Q: What does PET-MAD-S 1.6 (machine-learned potential) give for neutral W(Ta) in TaW5 in C2/m (36-atom cell, Ta-rich)?
A: The formation energy E_f is 0.3 eV.

Task: estimate the N12 result for neutral C(i) in Si6CGe5 in Pm (24-atom cell, from the pure elements) (remark: doubtful: it includes the strain energy of another functional's geometry).
Answer: formation energy E_f 0.6 eV